Simulation summary

When a (0 1 0)-oriented Rb2TiF5 surface [Immm, No. 71] (t_film = 12.6 Å) is calculated with r²SCAN, the work function is 2.4 eV.
When Ba4Bi7Sb [P2/m, No. 10] is calculated with PBEsol, the calculated electronic band gap is 0.0 eV.
We ran r²SCAN on an In_Ge center (site 1 of 3) in La2Cu3GaGe4 [P-4m2, No. 115] (sublattice concentration 1/16) and found that its a is 4.269 Å, its c-axis lattice parameter is 10.29 Å, its average distance from the dopant site to its 4 nearest neighbors is 2.598 Å and its ΔV/V (per-atom volumes) is 0.803 %.
When a Ge_Al center in Sc3InAl2N6 [Pmmm, No. 47] (sublattice concentration 1/8) is calculated with HSE06 (remark: doubtful: the cell isn't fully relaxed), the calculated largest Eg near the Fermi energy is 1.068 eV, the calculated highest occupied to lowest unoccupied eigenvalue gap is 0.000 eV, the total magnetization of the cell is 0.500 μB and the largest local spin magnetic moment μ_spin is 0.122 μB.
We ran SCAN+rVV10 on a (11-20)-oriented Mg2Cd3S3Te2 surface [R3m, No. 160] (t_film = 4.3 Å) and found that its E_vac − E_CBM is 3.4 eV.
When a (11-20)-oriented HfTi2C2 surface [R-3m, No. 166] (t_film = 6.3 Å) is calculated with HSE06 (remark: doubtful: it includes the strain energy of another functional's geometry), the γ_surf is 3.0 J m-2.
When Mn3Ni2 [P4/mmm, No. 123] is calculated with HSE06, the calculated electronic band gap is 0.0 eV.
We ran PBEsol on a (110)-oriented film of Pb3S2I2 (around 12 Å in thickness, indices relative to the ordered structure's axes, outermost Pb exchanged for Sn) and found that its E_vac − E_CBM is 3.8 eV.
When Ge3As2P [C2/m, No. 12] is calculated with LDA (remark: doubtful: it includes the strain energy of another functional's geometry), the formation energy per atom is 0.0 eV atom⁻¹.
When Nb4RuRhAl6 [P-3m1, No. 164] is calculated with r²SCAN (remark: doubtful: the average over energy may be far from the value at the Fermi level itself, and can even change the other way), the density of electronic states g(E) within roughly 0.4 eV on either side of the Fermi level is 0.581 states/eV per atom.
We ran PBEsol on Co3CuAu5In6 [P31m, No. 157] (pair in the middle configuration) (remark: doubtful) and found that its total magnetization of the cell is 5.123 μB.
When a V_N^{×} center (next to 1 Ga, 4 Sc and 1 Y) in Y2Sc5GaN8 [C222, No. 21] (32-atom cell, chemical potentials of the pure elements) is calculated with PBEsol, the formation enthalpy is 2.6 eV.
We ran HSE06 on a Ga_Si center in BaCa2MgSi2O8 [P-3, No. 147] (sublattice concentration 1/6) (remark: doubtful: it includes the strain energy of another functional's geometry) and found that its ΔE_sub is 6.6 eV.
When a V_N^{×} center in Ba3SnN [P63/mmc, No. 194] (supercell size: 30 atoms) is calculated with r²SCAN, the mean outward relaxation of the nearest neighbours around the defect is 0.321 Å and the maximum atomic displacement in the host lattice is 0.336 Å.
We ran r²SCAN on Rb2Pd3S4 [Fddd] and found that its formation energy per atom is -0.9 eV atom⁻¹.
We ran r²SCAN on a Ge_Ga center in ScRu2Ga2 [P4/mbm, No. 127] (sublattice concentration 1/12) and found that its density of electronic states g(E) within roughly 0.4 eV on either side of the Fermi level is 0.401 states/eV per atom.
We ran rVV10+SOC on a (1 0 0)-oriented RuFeSi surface [Cmcm, No. 63] (t_film = 7.6 Å) and found that its work function is 5.3 eV.
When a V_Hf^{×} center in Hf2CoAl3 [P63/mmc, No. 194] (36-atom cell, chemical potentials of the pure elements) is calculated with PBEsol, the formation enthalpy is 2.7 eV.
When an Al_Ni center (site 3 of 5) in Ni7Cu5 [Pmm2, No. 25] (sublattice concentration 1/21) is calculated with r²SCAN (remark: doubtful: two programs disagree under PBEsol), the total magnetization of the cell is 10.31 μB.
We ran r2SCAN+D3(BJ)-ATM on a S_Br^{×} center in a sheet of ZrS2Br2 (30-atom cell, chemical potentials of the pure elements) (remark: doubtful: it includes the strain energy of another functional's geometry) and found that its formation enthalpy is 2.0 eV.
When a Cu_Mg center in MgRu2Al3 [P4/mmm, No. 123] (sublattice concentration 1/9) is calculated with PBEsol (remark: doubtful), the density of electronic states g(E) within roughly 0.4 eV on either side of the Fermi level is 0.309 states/eV per atom.
We ran PBEsol on Pt6ZnSb [Fm-3m, No. 225] and found that its density of electronic states g(E) within roughly 0.4 eV on either side of the Fermi level is 0.548 states/eV per atom.
We ran r2SCAN+D3(BJ) on a V_As^{×} center in CsNa2As [Pmmn, No. 59] (32-atom cell, chemical potentials of the pure elements) and found that its formation enthalpy is 3.3 eV.
When a neutral Ca interstitial in CaIn2Ga2 [I4/mmm] (25-atom cell) is calculated with PBEsol, the density of electronic states g(E) within roughly 0.4 eV on either side of the Fermi level is 0.404 states/eV per atom.
We ran MACE-MPA-0+D3(BJ) (machine-learned potential) on Ca4Bi4O8IBr3 [Cm, No. 8] and found that its bulk elastic modulus is 51 GPa.
We ran HSE06 on an Al_Ag^{×} center in Au4AgZn2Al [R-3m, No. 166] (32-atom cell, chemical potentials of the pure elements) (remark: doubtful: it includes the strain energy of another functional's geometry) and found that its formation enthalpy is -0.5 eV.
We ran LDA on a La_In^{×} center in LaRhIn [P31m, No. 157] (supercell size: 27 atoms) and found that its density of electronic states g(E) within roughly 0.4 eV on either side of the Fermi level is 0.731 states/eV per atom.
When Mg3PtAu2 [P4/mmm, No. 123] is calculated with LDA, the calculated electronic band gap is 0.0 eV.
We ran PBEsol on an Au_Sb^{×} center in In2Au4SbBi [I4/mmm, No. 139] (32-atom cell, chemical potentials of the pure elements) (remark: doubtful: it relaxed to a cell whose proportions differ from the given one's by over 8%) and found that its formation enthalpy is 0.7 eV.
When BaMgAl2Si [Imm2, No. 44] is calculated with PET-OMAD-S (machine-learned potential), the volume is 23 Å3/atom.
When an Ag_Rh center (site 1 of 2) in SrRh2 [P63/mmc, No. 194] (4.17% Ag-doped) is calculated with SCAN+rVV10, the density of electronic states g(E) within roughly 0.4 eV on either side of the Fermi level is 0.910 states/eV per atom.
We ran vdW-DF2 on a Sr_Ba center (3-fold site) in Ba4O3 [R-3m, No. 166] (sublattice concentration 1/16) and found that its density of electronic states g(E) within roughly 0.4 eV on either side of the Fermi level is 0.479 states/eV per atom.